DFT results

At the HSE06 on r²SCAN geometries level, an O atom (neighbours Ga at 1.85 Å (which has 3 O), In at 2.18 Å (5 O), In at 2.20 Å (6 O); 3.18 Å from the defect) at an O vacancy (charge +1; the missing O was bonded to 1 Ga and 3 Zn; nearest metals Ga at 1.8 Å, Zn at 2.1 Å, Zn at 2.9 Å, Zn at 3.1 Å and Ga at 3.3 Å) in a-InGaZnO4 (cooling rate 3 K/ps) (remark: a learned potential made the glass; it may ionize in a larger cell; this form is never the stable one in HSE06) shows an integrated s spin density within the atom's PAW sphere of 0.005 electrons and a spin-up minus spin-down p occupancy of the atom's PAW sphere of 0.052 electrons.